First-principles data

| crystal | case | method | remark | result |
|---|---|---|---|---|
| zinc monoxide (ZnO) | substitutional gold impurity at the zinc site, charge 0, spin 1/2, about Cs symmetry, nucleus: Zn with 4 O at 1.95 to 2.02 Å, 2.97 Å from the atom with the most spin, mean of 2 alike | r²SCAN on HSE06 geometries | - | quadrupole coupling eQVzz/h of ⁶⁷Zn 9.76 MHz; net spin on the atom (in its Voronoi cell) 0.008 electrons |
| bare, unpassivated NiSi(010) (space group No. 62, Pnma setting, b shortest) | Cl atom (in Cl4W; bonded to W, and to Ni of the surface; one of 2 alike) of reacted WCl6 (split into Cl4W (on Ni and Si) and 2 × Cl (on Si)), areal coverage of 0.89 per square nanometer | RPBE ΔSCF on r²SCAN+rVV10 geometries | its lab check passed, but had no case like this; the thin slab distorts; the surface is metastable, as it has a lower form; other products may be lower | core-level Cl 2p3/2 binding energy (from the Fermi level, calibrated to one measured line) 198.47 eV |